Crystal; Case; Functional; Remark; Calculated lowest majority-spin in-gap impurity band centre, E − E_VBM [eV]; Calculated bottom of the lowest-lying majority-spin impurity band within the bandgap, relative to the VBM [eV]; Calculated top of the lowest majority-spin impurity-derived gap band above E_v [eV]; Degree of filling of the lowest majority-spin impurity band in the forbidden gap [%]; PDOS weight on O of the lowest majority-spin in-gap impurity state [%]; O-neighbor fraction of the lowest majority-spin IB in the gap [%]
F-43m phase of BAs with O-for-As substitution at 6.25% of the As positions (doping level 2.3×10²¹ cm⁻³); ordered uncharged dopants of point symmetry mm2, r2SCAN-optimized lattice of the undoped material, spin-orbit effects ignored; TASK on r2SCAN geometries; "not checked against measurements; the valence band edge is ill-defined"; 0.11; -0.10; 0.27; 100; 6; 46